Calculated properties

At the DFT (PBEsol) level, Al5As5InN (space group Pmm2, #25) (remark: doubtful) shows a total (electronic + ionic) dielectric constant of 15.

According to DFT (PBEsol), lithium hexafluoroplumbate (Li2PbF6) (space group P321, #150) has a total (electronic + ionic) dielectric constant of 8.

According to r2SCAN meta-GGA, Cd2KLi2RbTe4 (space group C222, #21) has a total (electronic + ionic) dielectric constant of 12.

According to DFT (PBEsol), BN2Sc (space group P3m1, #156) has a total (electronic + ionic) dielectric constant of 36.

According to r²SCAN+D4, hexalithium uranate (Li6UO6) (space group R-3m, #166) (+3% (0001) biaxial strain) has a total (electronic + ionic) dielectric constant of 7.

At the r2SCAN meta-GGA level, CsH2O8P2Sc (space group P21/c, #14) (+3% uniaxial strain parallel to [100]) shows a total (electronic + ionic) dielectric constant of 8.

At the DFT (PBEsol) level, rock-salt thallium chloride (space group Fm-3m, #225) (remark: doubtful) shows a total (electronic + ionic) dielectric constant of 20. Measurements on TlCl (cubic, Pm-3m) find a static permittivity of 31.9 (at 2 MHz).

At the DFT (PBEsol) level, Rb3VSeTe3 (space group R3m) (remark: doubtful) shows a total (electronic + ionic) dielectric constant of 10.

According to DFT (PBEsol), Al4GaN5 (space group I-4, #82) (+1% uniaxial strain parallel to [110]) has a total (electronic + ionic) dielectric constant of 9.

According to DFT (PBEsol), Ga2Li2Se3Te (space group C2, #5) has a total (electronic + ionic) dielectric constant of 9.

At the DFT (PBEsol) level, CsH3Sr (space group Pm-3m, #221) (+2% uniaxial strain parallel to [001]) shows a total (electronic + ionic) dielectric constant of 19.

According to DFT (PBEsol), B1 rubidium fluoride (+1% uniaxial strain parallel to [110]) has a total (electronic + ionic) dielectric constant of 7. As measured, unstrained RbF (Fm-3m) has a static permittivity of 6.48 (290 K).